Computed values

gas-phase ligand exchange TiHCpCl2 + SiH4 → TiH2CpCl + SiH3Cl
functional: transition-state theory with Eckart tunneling on PBE0-D3(BJ)//ωB97X-D3(BJ)
remark: not checked against measurements
log10 of the rate constant in cm³ molecule⁻¹ s⁻¹ (100 °C, high-pressure limit): -25.0
log10 of the rate constant in cm³ molecule⁻¹ s⁻¹ (200 °C, high-pressure limit): -22.6
log10 of the rate constant in cm³ molecule⁻¹ s⁻¹ (300 °C, high-pressure limit): -21.0
log10 of the rate constant in cm³ molecule⁻¹ s⁻¹ (400 °C, high-pressure limit): -19.9